reaction Ru(C2H5)Cp(CO)2* + O* → Ru(C2H4)Cp(CO)2* + OH* on Ru(0001) precovered with 5.0 O per nm², surface cell area 1.59 nm² by rev-vdW-DF2 (remark: this method missed its lab check on clean surfaces' barriers; the clean surface's cell may differ in width) → E_TS(covered) − E_TS(clean), both relative to the gas phase 1.09 eV
reaction Al(CH3)3* → Al(CH3)2* + CH3* on Al-terminated θ-CuAl2(001) precovered with 2.2 hfac per nm², 1.83 nm² cell, hfac: hexafluoroacetylacetonate by r2SCAN+rVV10//rev-vdW-DF2 (remark: the same calculation in rev-vdW-DF2 missed its lab check on clean surfaces' barriers; the surface itself rearranges; counts from the reactant's rearranged layer; the search may have missed a lower arrangement of the layer; it binds differently on the clean surface; the clean surface's cell may differ in width) → E_TS(covered) − E_TS(clean), both relative to the gas phase 0.81 eV
elementary step H2* → 2H* on Ir(111) in the presence of 7.8 CH* per nm², surface cell area 1.03 nm² by rev-vdW-DF2 (remark: this method missed its lab check on clean surfaces' barriers; a stray imaginary mode, so a lower structure may lie near; the saddle is mainly another motion than the bond's breaking; the clean surface's value is doubtful) → E_TS(covered) − E_TS(clean), both relative to the gas phase 0.15 eV
the reaction MoCl5* → MoCl4* + Cl* on Mo(110) precovered with 14.3 Zn per nm², 1.12 nm² cell by optB88-vdW//rev-vdW-DF2 (remark: the same calculation in rev-vdW-DF2 missed its lab check on clean surfaces' barriers; the clean surface's value is doubtful) → E_TS(covered) − E_TS(clean), both relative to the gas phase 3.48 eV
reaction MoH2Cp2* → MoH2(cyclo[CCHCHCHCH])(Cp)* + H* on Si-terminated tetragonal MoSi2(112) precovered with 15.7 Si per nm², surface cell area 1.65 nm² by RPBE//rev-vdW-DF2 (remark: the barrier may be far too high, as the path may not begin at the reactant's lowest pose; the surface itself rearranges; the layer rearranges into a lower form than its reference; the search may have missed a lower arrangement of the layer; the layer is metastable; the clean surface's value is doubtful; it binds differently on the clean surface) → E_TS(covered) − E_TS(clean), both relative to the gas phase 0.25 eV
splitting of surface-bound C2H2 into 2 surface-bound CH fragments on rhodium(111) with a pre-existing boron coverage of 23.8 atoms per nm², surface cell area 1.01 nm² by r2SCAN+rVV10//rev-vdW-DF2 (remark: the same calculation in rev-vdW-DF2 missed its lab check on clean surfaces' barriers; the layer has a lower arrangement that the search missed; the surface itself rearranges; counts from the reactant's rearranged layer; the top may be too high, as its layer is in a higher form than the reactant's; the slab's lower magnetic state isn't used; the clean surface's value is doubtful) → E_TS(covered) − E_TS(clean), both relative to the gas phase 0.02 eV
the reaction Ni(acac)2* → Ni(CH3C(O)CHC(CH2)O)(acac)* + H* on Ni/Si-terminated NiSi(111) precovered with 2.6 Si per nm², 1.54 nm² cell, acac: acetylacetonate by RPBE//rev-vdW-DF2 (remark: it binds differently on the clean surface) → E_TS(covered) − E_TS(clean), both relative to the gas phase 1.26 eV
reaction Co(CH3NC(CH3)NCH2)* → Co* + CH3NC(CH3)NCH2* on Co/Si-terminated CoSi(100) precovered with 6.8 SiCl per nm², surface cell area 1.17 nm² by optB88-vdW//rev-vdW-DF2 (remark: the same calculation in rev-vdW-DF2 missed its lab check on clean surfaces' barriers; the layer has a lower arrangement that the search missed; the saddle has no imaginary mode on a rigid slab; the layer rearranges into a lower form than its reference; it binds differently on the clean surface) → E_TS(covered) − E_TS(clean), both relative to the gas phase -0.28 eV